First-principles data

Mg diffusion in Ir (bulk) by DFT (PBEsol) (remark: the same calculation in r2SCAN missed its lab check) => relative energy of substitutional Mg, referenced to the most stable Mg state there 0.00 eV, substitutional magnesium–iridium vacancy pair energy relative to the most stable magnesium state there 1.84 eV
grain boundary diffusion of Mg along the Σ5 (310)[001] symmetric tilt grain boundary in fcc Rh by RPBE (remark: the same calculation in r2SCAN missed its lab check) => relative energy of substitutional Mg, referenced to the most stable Mg state there 0.00 eV, substitutional magnesium–rhodium vacancy pair energy relative to the most stable magnesium state there 1.09 eV, relative energy of the Mg interstitial or interstitialcy, referenced to the most stable Mg state there 0.87 eV